Simulation summary

Sr-site co-substituted SrTiO3 perovskite (1 Bi + 1 Na, 4-f.u. cell), unstressed, most stable arrangement identified, Pm space group; r2SCAN+rVV10 (remark: not checked against measurements); share of O in the valence band edge: 0.95; share of Ti in the conduction band edge: 0.95
perovskite SrTiO3 supercell of 4 formula units with 1 Ti replaced by In and 1 H added interstitially, relaxed to zero stress, lowest-energy configuration sampled, SG P1; r2SCAN+rVV10 (remark: not checked against measurements); share of O in the valence band edge: 0.97; share of Ti in the conduction band edge: 0.95
anatase-phase TiO2 with 2 Ga substituted for Ti and 1 O atom removed in a cell of 8 formula units, lowest-energy configuration found, relaxed to zero stress, space group C2/m; r2SCAN+rVV10 (remark: not checked against measurements; the anatase cell is probably only metastable); share of O in the valence band edge: 0.96; share of Ti in the conduction band edge: 0.96
LaScO3 perovskite, Pnma phase, (001) film biaxially strained by 0%; r2SCAN+rVV10 (remark: not checked against measurements); share of O in the valence band edge: 0.95; share of Sc in the conduction band edge: 0.58; share of La in the conduction band edge: 0.38
TiO2:Mg (rutile, 1 Mg_Ti + 1 V_O in 8 f.u.), film orientation: (001), biaxial strain: +2%, space group: Cm, configuration: lowest in energy found; r2SCAN+rVV10 (remark: not checked against measurements); share of O in the valence band edge: 0.96; share of Ti in the conduction band edge: 0.94; share of O in the conduction band edge: 0.06
perovskite SrTiO3 with 7 Sr replaced by Ca in a supercell of 8 formula units, one quasi-random cell, stress-free, space group Pm; r2SCAN+rVV10 (remark: not checked against measurements); share of O in the valence band edge: 0.95; share of Ti in the conduction band edge: 0.94
perovskite SrTiO3 supercell of 4 formula units with 1 Ti replaced by Y and 1 H added interstitially, relaxed to zero stress, lowest-energy configuration sampled, SG P1; r2SCAN+rVV10 (remark: not checked against measurements); share of O in the valence band edge: 0.94; share of Ti in the conduction band edge: 0.93; share of O in the conduction band edge: 0.05
anatase-type TiO2 with Ge occupying 3 of the Ti sites in 8 formula units, P2, one SQS, σij = 0; r2SCAN+rVV10 (remark: not checked against measurements); share of O in the valence band edge: 0.98; share of Ti in the conduction band edge: 0.98